First-principles data

crystal  system  theory  remark  isotropic component of the aluminum-27 hyperfine interaction [MHz]  ²⁷Al anisotropic hyperfine constant b (A∥ = a + 2b) [MHz]
aluminum nitride (AlN)  C substitutional on N neighboring a C substitutional on N, charge +3, spin 1/2, about Cs symmetry, nucleus: Al with 4 N at 1.87 to 1.91 Å, 3.8 Å from the atom with the most spin, mean of 2 alike  r2SCAN on HSE06 geometries  the isotropic part lacks core polarization  5.22  0.43
sapphire (alumina)  N substitutional on O neighboring a Zn substitutional on Al, charge -1, spin 1/2, about C1 symmetry, nucleus: Al with 5 O at 1.87 to 1.98 Å and 1 N at 1.88 Å, 1.88 Å from the atom with the most spin  PBEsol on HSE06 geometries  the isotropic part lacks core polarization  -24.6  1.14